Computed values

formula  symmetry  system  expt.  functional  remark  theoretical band gap [eV]
barium strontium hafnium oxide BaSrHf₂O₆  #123  +1.5% (001) biaxial strain  -  HSE06@PBE  -  5.32
Zn₂TeSe  #115  +1% (100) biaxial strain  unstrained ZnSe0.5Te0.5 (alloy, F-43m): band gap 2.12 eV  GW (G0W0@PBE)  -  1.50
Te₂Ta₂O₉  #43  -  -  HSE06  -  4.07
titanium tin platinum selenide TiSnPtSe₆  #8  -  -  HSE06  doubtful: the step to a band edge, which was taken from another method's bands, may not hold here  0.69
Ca₂Li₂AsSb  #99  -  -  HSE06@PBE  -  1.40
InGaS2  R3m  on the lattice of InGaSe2  -  HSE06@PBE  -  0.99
titanium nickel silicide TiNiSi₄  #166  -1% strain applied along the [112̄0] axis  -  LDA  -  0.00
GeSi₇  #215  -  -  r2SCAN  -  0.61
P₂Te  #129  -  -  SCAN  -  0.00
NbTaCN  #6  +1.5% strain applied along the [100] axis  -  LAK  -  0.00
zinc sulfide ZnS  #194  -  ZnS (phase not stated): band gap 3.66 eV (direct, bulk)  PBE0  -  2.12
3R-MoS₂  -  +1.5% (0001) biaxial strain  -  GFN1-xTB (tight binding)  doubtful: it relaxed to a cell whose proportions differ from the given one's by over 8%  0.86